Formula; Space group; Case; Method; Result
Ni3 O6 Tl1 (010) surface; C2/m, No. 12; 8.4 Å film; r2SCAN+rVV10; ionization energy 5.78 eV
Ag2 Al6 Ga3; R-3m, No. 166; neutral Ga vacancy defect (site 2 of 2), 44-atom cell; DFT (PBEsol); density of states within about 0.4 eV of the Fermi level 0.374 states/eV per atom
Pt1 Sn1 Ti6; Pm-3, No. 200; Pt-site Au, 1 in 4; DFT (r2SCAN); density of states within about 0.4 eV of the Fermi level 1.045 states/eV per atom
B1 Ga2 La1 Ru2; P4/mmm, No. 123; Ga-site Li, 1 in 8; DFT (PBEsol); density of states within about 0.4 eV of the Fermi level 0.413 states/eV per atom